Calculated properties

Formula & Symmetry & Case & Theory & Remark & Substitutional energy [eV] \\
\hline
ordered SnSi1.5Ge0.5C2 & Cm, no. 8 & B_C (site 3 of 4), substitution level 1/12 & r²SCAN+D3(BJ)-ATM & doubtful: it includes the strain energy of another functional's geometry & -0.79 \\